Simulation summary

1. BaAg4Sb2 (R-3m): PET-MAD-S 1.6 (machine-learned potential) lowest q = 0 optical phonon frequency ν_opt (minus sign if imaginary) 37.60 cm^-1
2. ordered Cd0.25Zn0.75O (R-3m): GGA-PBEsol lowest q = 0 optical phonon frequency ν_opt (minus sign if imaginary) 79.36 cm^-1, strong-absorption onset (α = 10 μm⁻¹) 2.500 eV, reflectance R at λ = 589 nm 21.07 %, n(589 nm) 2.654, extinction coefficient κ (λ = 589 nm) 0.315, n(193 nm) 2.253
3. ZrRuOsAl (F-43m): r2SCAN meta-GGA lowest q = 0 optical phonon frequency ν_opt (minus sign if imaginary) 155.9 cm^-1
4. Ti4C2TeSe (P-6m2): GGA-PBEsol lowest q = 0 optical phonon frequency ν_opt (minus sign if imaginary) 110.6 cm^-1
5. ordered Ge1.5Si1.5N4 (R3), -1.5% biaxial strain in the (0001) plane: GGA-PBEsol lowest q = 0 optical phonon frequency ν_opt (minus sign if imaginary) 168.3 cm^-1, average high-frequency dielectric constant 5.137, directionally averaged long-wavelength refractive index 2.267, n_e − n_o 0.036
6. Sr3Al2Cd4 (C2/m): PET-OMat-S (machine-learned potential) lowest q = 0 optical phonon frequency ν_opt (minus sign if imaginary) 43.01 cm^-1
7. Hf4Ru5In (P4/mmm): GGA-PBEsol lowest q = 0 optical phonon frequency ν_opt (minus sign if imaginary) 51.37 cm^-1
8. TaWCoAl6 (P2): EAM (force field) lowest q = 0 optical phonon frequency ν_opt (minus sign if imaginary) -66.84 cm^-1
9. BeHg2ZnTe4 (P-4m2): GGA-PBEsol lowest q = 0 optical phonon frequency ν_opt (minus sign if imaginary) 25.39 cm^-1
10. MgHf2Ni9 (P4/mmm): PET-OMat-S (machine-learned potential) lowest q = 0 optical phonon frequency ν_opt (minus sign if imaginary) 83.04 cm^-1
11. ScTaCo (P4/nbm): MACE-MPA-0 (machine-learned potential) lowest q = 0 optical phonon frequency ν_opt (minus sign if imaginary) 54.71 cm^-1
12. Mn3STe2 (Imm2): PET-OMat-S (machine-learned potential) (remark: not the ground state) lowest q = 0 optical phonon frequency ν_opt (minus sign if imaginary) 39.85 cm^-1
13. layered LiCrO2 (R-3m), -1.6% uniaxial strain along [0001]: rigid-ion Morse (force field) (remark: not the ground state) lowest q = 0 optical phonon frequency ν_opt (minus sign if imaginary) 283.3 cm^-1
14. C28H24N2O4S4 (P-1), at 2 GPa: rVV10 (remark: doubtful: the cell isn't fully relaxed) lowest q = 0 optical phonon frequency ν_opt (minus sign if imaginary) 56.70 cm^-1
15. Y2HfCu6 (P6/mmm): GGA-PBEsol lowest q = 0 optical phonon frequency ν_opt (minus sign if imaginary) 78.40 cm^-1
16. Nb4MnRu (Pmmn): PET-OMat-S (machine-learned potential) lowest q = 0 optical phonon frequency ν_opt (minus sign if imaginary) 65.77 cm^-1
17. PdNi6 (R-3m): EAM (force field) lowest q = 0 optical phonon frequency ν_opt (minus sign if imaginary) 53.65 cm^-1
18. Ca3SrNb2O9 (P-3m1): GGA-PBEsol lowest q = 0 optical phonon frequency ν_opt (minus sign if imaginary) -231.6 cm^-1
19. TaPtSi (Cmcm): GGA-PBEsol lowest q = 0 optical phonon frequency ν_opt (minus sign if imaginary) 70.97 cm^-1
20. Ag2CdGeO3Se (Cm): MACE-MPA-0 (machine-learned potential) lowest q = 0 optical phonon frequency ν_opt (minus sign if imaginary) 39.70 cm^-1
21. Au2NiSn (P4/nmm): PET-OMat-S (machine-learned potential) lowest q = 0 optical phonon frequency ν_opt (minus sign if imaginary) 15.85 cm^-1
22. double perovskite LiLa2TaO6: GGA-PBEsol lowest q = 0 optical phonon frequency ν_opt (minus sign if imaginary) 63.54 cm^-1, average high-frequency dielectric constant 4.826, directionally averaged long-wavelength refractive index 2.197
23. Tl2LiAlH6 (Fm-3m): GGA-PBEsol lowest q = 0 optical phonon frequency ν_opt (minus sign if imaginary) 49.65 cm^-1, average high-frequency dielectric constant 7.919, strong-absorption onset (α = 10 μm⁻¹) 2.861 eV, reflectance R at λ = 589 nm 29.00 %, n(589 nm) 3.332, extinction coefficient κ (λ = 589 nm) 0.070
24. BeHgZn3Se5 (Imm2): GGA-PBEsol lowest q = 0 optical phonon frequency ν_opt (minus sign if imaginary) 23.46 cm^-1
25. HfPd2In (P4/mmm), -0.75% uniaxial strain along [100]: PET-OMat-S (machine-learned potential) lowest q = 0 optical phonon frequency ν_opt (minus sign if imaginary) 79.27 cm^-1
26. MgHgZnS3 (Imm2): SevenNet-l3i5+D3(BJ) (machine-learned potential) lowest q = 0 optical phonon frequency ν_opt (minus sign if imaginary) 34.78 cm^-1
27. Au5Zn4Al (P4/mmm): GGA-PBEsol lowest q = 0 optical phonon frequency ν_opt (minus sign if imaginary) 34.05 cm^-1
28. TeP2O6F2 (P-3): SevenNet-l3i5+D3(BJ) (machine-learned potential) lowest q = 0 optical phonon frequency ν_opt (minus sign if imaginary) -42.91 cm^-1
29. Rh3Cu7 (Cm): PET-OMat-S (machine-learned potential) lowest q = 0 optical phonon frequency ν_opt (minus sign if imaginary) 85.18 cm^-1
30. C16H8N2 (P-1), at 1 GPa: rVV10 lowest q = 0 optical phonon frequency ν_opt (minus sign if imaginary) 65.26 cm^-1
31. Nb2Ru3Co (R-3m): MACE-MPA-0 (machine-learned potential) lowest q = 0 optical phonon frequency ν_opt (minus sign if imaginary) -68.95 cm^-1
32. ScTiNi2 (P4/mmm): PET-OMat-S (machine-learned potential) lowest q = 0 optical phonon frequency ν_opt (minus sign if imaginary) 125.6 cm^-1